## hydroxylated α-cristobalite SiO₂(101) (single silanols, 4.9 OH/nm²), C atom (in C6H18N3Zr; bonded to 3 H and N; one of 6 alike) of the adsorbed product of the step O-H* + Zr(NMe2)4 → O-Zr(NMe2)3* + HNMe2, coverage 0.61 per nm²
PBEsol ΔSCF on r²SCAN+rVV10 geometries results
remark: its lab check passed, but had no case like this; the product may have lower forms
C 1s core ionization energy (relative to the vacuum level of the surface with no adsorbate, calibrated using one experimental peak): 290.62 eV